Computed values

| Crystal | Space group | Theory | Remark | Heat of formation [eV per atom] | expt. |
|---|---|---|---|---|---|
| CoNiZn2O4 | C2/m | PBE+U | - | -1.43 | - |
| B-V2O5 | - | GGA-PBE | - | -2.15 | V2O5 (Pmmn): formation enthalpy = -373 kcal/mol, or -2.311 eV/atom (298 K) |
| rhombohedral GaAlO3 | R3c | GGA-PBEsol | - | -2.57 | - |
| hexagonal ZnIn2GeO6 | P-6m2 | PBEsol+D3(BJ) | - | -1.56 | - |
| cubic PbTiO3 | Pm-3m | GGA-PBEsol | - | -2.37 | PbTiO3 (tetragonal, P4mm): formation enthalpy = -1145.2 kJ/mol (298 K) |
| hexagonal CoAg | P6_3/mmc | LAK | doubtful: it includes the strain energy of another functional's geometry | 0.50 | - |
| trigonal GeV2C2Sn | P3m1 | PET-OMat-S (machine-learned potential) | doubtful: it includes the strain energy of another functional's geometry | 0.31 | - |
| Os2NiO6 | R-3m | PBE+U | - | -1.22 | - |
| rhombohedral RuCo | R-3m | GGA-PBEsol | not the ground state | 0.20 | - |
| Ni4TiPbO8 | F-43m | DFT-LDA | not the ground state; doubtful: it includes the strain energy of another functional's geometry | -1.53 | - |
| monoclinic Ge3SiO8 | P2/m | GGA-PBE | doubtful: it includes the strain energy of another functional's geometry | -1.73 | - |
| trigonal Hg6SSe2Te3 | P3m1 | GGA-PBEsol | - | -0.14 | - |